crystal, space group, functional, density of states within about 0.2 eV of the Fermi level [states/eV per atom], spin polarisation near the Fermi level [%], largest spin moment on one atom [μB]
Fe2Pt3Ni3, P-4m2, DFT-LDA, 0.984, -55.98, 2.985